| compound | case | method | remark | BE(Zn 2p3/2) relative to E_vac of the surface prior to adsorption (single-line experimental calibration) [eV] |
|---|---|---|---|---|
| ZnO(0001) (wurtzite, hydroxylated, 5.6 bridging OH/nm²) | surface Zn atom (bonded to 3 O, and to Cl of the adsorbate; 1.3 Å below the adsorbate-free surface's top heavy atom) beside the adsorbed product of the step O-SnCl3* + H2O → O-SnCl2(OH)* + HCl (earlier: SnCl4 binds at O-H and loses Cl as HCl), coverage = 0.92/nm2 | r²SCAN ΔSCF on r²SCAN+rVV10 geometries | its lab check passed, but had no case like this; the slab has an unscreened polarization field; the slab's own field lowers the top's lines by roughly 0.2 eV against the substrate's; its calibration, in a metal, may not carry over; the product may have lower forms | 1024.23 |